## SrCa2IrO5 (Immm)
r²SCAN results
V$_{zz}$(Sr): 4.05 ×10²¹ V/m²
(V$_{xx}$ − V$_{yy}$)/V$_{zz}$ at the Sr site: 0.69
magnitude of e²qQ/h at the Sr site: 29.9 MHz
frequency of the uppermost Sr NQR line: 4.78 MHz
V$_{zz}$(Ca): 1.88 ×10²¹ V/m²
(V$_{xx}$ − V$_{yy}$)/V$_{zz}$ at the Ca site: 0.83

## CaVF$_6$ (P-1)
r2SCAN+U results
average Bader volume of Ca: 12.0 Å³
average Bader volume of V: 6.4 Å³
average Bader volume of F: 16.4 Å³

## Rb$_2$PbNpS$_4$ (P2/m)
r2SCAN+rVV10 results
modulus of the Np atomic spin moment with SO coupling: 2.80 μB

## BaNpTiO$_6$ (P-31c)
r2SCAN+U results
volume: 16.1 Å³/atom